First-principles data

With r²SCAN, we obtain for rhombohedral Cs₂U₃OsO₁₂ (space group R3̄m, No. 166) a ΔE_f of -2.77 eV/atom. With r²SCAN, we obtain for LaPdPt3B (space group P6/mmm) an ε_2 at 3 eV excluding the intraband (Drude) term of 14 and an ε_2 at 5 eV excluding the intraband (Drude) term of 7.0. With r²SCAN, we obtain for tetragonal Ho₇Co₄InGe₁₂ (space group P4/m, No. 83) a real part of the dielectric constant at a wavelength of 633 nm of 6.5 and an imaginary dielectric function ε_2(633 nm) of 21. With r²SCAN+rVV10, we obtain for Ag2SnSeS2 (space group Cmc21) a conduction-band effective mass of 0.11 mₑ. With r²SCAN, we obtain for orthorhombic VRu₃Si (space group Cmcm, No. 63) a colour parameter L* of 82, a CIELAB a* of -1, a color parameter b* of -1 and a chroma in the CIE L*a*b* colour space of 1. Calculations on rhombohedral MgNiMn₃O₈ (space group R3̄m, No. 166) with r²SCAN+U yield an E_above_hull of 43 meV per atom and a calculated density of 4.47 g/cc. With r²SCAN+SOC, we obtain for orthorhombic Tl₃IBr₂ (space group Immm, No. 71) a valence-band spin splitting of 0.00 meV, a valence-band spin-splitting coefficient α of 0.00 eV Å, a spin-orbit-induced spin splitting in the conduction band of 0.00 meV and a CB spin-splitting coefficient α of 0.00 eV Å. Calculations on the 119Sn Mössbauer spectrum of SrCaPd4Sn2 (space group P-6m2) with r²SCAN yield an isomer shift (IS) at the Sn site relative to CaSnO₃ or SnO₂ of 1.67 mm/s, a ΔE_Q(Sn) of -1.59 mm/s, a main component V_zz of the EFG tensor at Sn of 19.2 ×10²¹ V/m² and a quadrupole asymmetry parameter for tin of 0.00. With r²SCAN, we obtain for tetragonal ZrTiPdCu (space group P4mm, No. 99) a real part of the dielectric constant at a wavelength of 633 nm of 4.4 and an imaginary dielectric function ε_2(633 nm) of 25. Calculations on triclinic C₁₂H₁₀CuN₆O₃ (space group P1̄, No. 2) with r²SCAN+rVV10 yield a total magnetic moment per atom of 0.00 Bohr magnetons per atom. Calculations on tetragonal Sr₂MnPd₄As₃ (space group P4̄m2, No. 115) with r²SCAN yield a ΔE_f of -0.79 eV/atom. Calculations on BaCaTi2O6 (space group Amm2) with HSE06 yield a calculated electronic band gap of 3.66 eV. With r²SCAN, we obtain for monoclinic strontium hexahydroxozincate (space group P2₁/c, No. 14) a conduction-band effective mass of 0.42 mₑ. Calculations on tetragonal BaIrAgIn₂ (space group P4/mmm, No. 123) with r²SCAN yield a main component V_zz of the EFG tensor at In of -37.9 ×10²¹ V/m², a quadrupole asymmetry parameter for indium of 0.14, an absolute value of the nuclear quadrupole coupling constant of indium of 708 MHz and an In NQR frequency ν_NQR (highest line) of 118 MHz. Calculations on triclinic C₉H₁₀N₂O₄ (space group P1̄, No. 2) with r²SCAN+rVV10 shifted to the HSE06 gap yield a long-wavelength limit of the optical refractive index n_∞ of 1.87, a high-frequency dielectric constant of 3.49, a n at 589 nm of 1.98, a Δn (long-wavelength limit) of 0.604, a birefringence Δn at 589 nm of 0.735 and a V-number of 7.8. Calculations on Cu2HgSnSe4 (space group Pmn21) with r²SCAN+rVV10 yield a mean Cu Bader volume of 15.3 Å^3, a mean Hg Bader volume of 26.2 Å^3, a mean Sn Bader volume of 21.9 Å^3 and a mean Se Bader volume of 28.9 Å^3. With r²SCAN+SOC, we obtain for orthorhombic aurous iodide (space group Cmme, No. 67) a valence-band spin splitting of 0.00 meV, a valence-band spin-splitting coefficient α of 0.00 eV Å, a spin-orbit-induced spin splitting in the conduction band of 0.00 meV and a CB spin-splitting coefficient α of 0.00 eV Å. Calculations on monoclinic NaLi₂PdF₈ (space group P2/m, No. 10) with HSE06 yield a calculated electronic band gap of 3.31 eV. Calculations on monoclinic Y₃AuGe₃ (space group C2/m, No. 12) with r²SCAN yield a modulus of rigidity (G) of 55.5 GPa, a tensile modulus of 138 GPa, a Poisson coefficient of 0.25, a calculated density of 7.41 g/cc, an incompressibility K of 90.7 GPa and an elastic anisotropy (universal index) of 0.19. Calculations on tetragonal Ca₅AgAl₂ (space group I4/mcm, No. 140) with r²SCAN yield a density of states at the Fermi energy of 0.73 per eV per atom. With r²SCAN, we obtain for monoclinic SrPd₃P₂ (space group C2/m, No. 12) an ε_2 at 0.5 eV excluding the intraband (Drude) term of 73, an ε_2 at 0.75 eV excluding the intraband (Drude) term of 45, an ε_2 at 1 eV excluding the intraband (Drude) term of 38, an ε_2 at 1.25 eV excluding the intraband (Drude) term of 27, an ε_2 at 1.5 eV excluding the intraband (Drude) term of 18 and an ε_2 at 2 eV excluding the intraband (Drude) term of 8.7. Calculations on tetragonal La₂HfN₂Te₂ (space group I4/mmm, No. 139) with r²SCAN yield a number of electrons in occupied 5d states per La atom of 1.6, a VBM-referenced center of mass of the occupied La 5d partial DOS of -2.86 eV, a number of electrons in occupied 4f states per La atom of 0.2, a VBM-referenced center of mass of the occupied La 4f partial DOS of -1.81 eV, a number of electrons in occupied 5d states per Hf atom of 2.1 and a VBM-referenced center of mass of the occupied Hf 5d partial DOS of -3.24 eV. Calculations on Co4AlGe3 (space group R3) with r²SCAN yield a net magnetization of 0.36 T and a Fermi-level spin polarization of 98 %. With r²SCAN+SOC, we obtain for monoclinic MnNiSi₂ (space group Cm, No. 8) a Mn orbital magnetic moment (spin quantization axis along b) of 0.013 μ_B, a Ni orbital magnetic moment (spin quantization axis along b) of 0.003 μ_B, an orbital magnetic moment of manganese with spins along [0.54 0 1] of 0.005 μ_B and an orbital magnetic moment of nickel with spins along [0.54 0 1] of 0.003 μ_B. Calculations on monoclinic Rb₃CeSb₂Te₆ (space group C2/m, No. 12) with r²SCAN+rVV10 yield a magnitude of m_s(Ce) with SOC of 1.01 μ_B and a total spin magnetic moment with spin-orbit coupling of 0.99 μB per formula unit. Calculations on the 99Ru Mössbauer spectrum of hexagonal Ni₃RuIr₃ (space group P6₃/m, No. 176) with r²SCAN yield a chemical isomer shift of Ru relative to ruthenium metal of -0.04 mm/s, an eQV_zz(Ru) of -0.11 mm/s, a main component V_zz of the EFG tensor at Ru of -1.37 ×10²¹ V/m² and a quadrupole asymmetry parameter for ruthenium of 0.00. With HSE06, we obtain for orthorhombic rubidium hexafluorozirconate (space group Cmcm, No. 63) a calculated electronic band gap of 8.16 eV. Calculations on orthorhombic La₂Pt₉Ga (space group Cmmm, No. 65) with r²SCAN yield a number of electrons in occupied 5d states per La atom of 2.0, an occupied La 5d band center relative to the Fermi level of -3.34 eV, a number of electrons in occupied 4f states per La atom of 0.2, an occupied La 4f band center relative to the Fermi level of -2.25 eV, a number of electrons in occupied 5d states per Pt atom of 8.9 and an occupied Pt 5d band center relative to the Fermi level of -3.28 eV. Calculations on Pd2AsSe3 (space group C2/m) with r²SCAN yield a free-carrier plasma energy without interband screening of 3.34 eV, a smallest principal Drude plasma energy ħω_p of 2.52 eV, a lowest plasmon energy ħω_pl of 19.75 eV, a plasmonic FOM (−Re ε/Im ε) at 633 nm of 0.37, a fraction of incident sunlight absorbed by an opaque specimen of 35 % and a light transmittance τ_v of a 10 nm layer of 18 %. With r²SCAN+U, we obtain for Co2CrO5 (space group C2/c) a total magnetic moment per atom of 0.00 Bohr magnetons per atom. With HSE06, we obtain for orthorhombic NbIr₅ (space group Cmmm, No. 65) a calculated electronic band gap of 0.00 eV. Calculations on tetragonal Rb₂MnV₂O₇ (space group P4₂/mnm, No. 136) with r²SCAN+U yield a maximum sphere-projected spin moment of 4.03 μ_B and a stabilization energy of the best altermagnetic state over the best competing magnetic state of -0.1 meV per magnetic atom.